Simulation summary

[r²SCAN+rVV10] Rb₂CePaS₄ (P2/m): N(EF) with SOC = 0.38 per eV per atom
[r²SCAN+U] BiNiO₃ (R3̄): N(EF) with SOC = 0.26 per eV per atom